DFT results

When Sc8In23MoS47Cl in P1 is calculated with HSE06 hybrid DFT, the computed band gap is 0.00 eV.
We ran HSE06 with spin-orbit coupling on LiSiC in P-3m1 and found that its computed band gap is 0.00 eV.
We ran r2SCAN+rVV10 on LaRu2Si in Cmcm and found that its computed band gap is 0.00 eV.
When Y2AcSe4 in Cmcm is calculated with r2SCAN meta-GGA, the computed band gap is 0.00 eV.
When MgSiSeS2 in Cmc21 is calculated with HSE06 hybrid DFT, the computed band gap is 3.20 eV.
We ran r2SCAN+U on Cs4Mo4(TeO4)(SO4)7 in P3 and found that its computed band gap is 2.34 eV.
When Rh2Th2O7 in Fd-3m is calculated with HSE06 hybrid DFT, the computed band gap is 2.76 eV.
We ran HSE06 hybrid DFT on Pb6Y2HfSn2Te13 in P-1 and found that its computed band gap is 1.34 eV.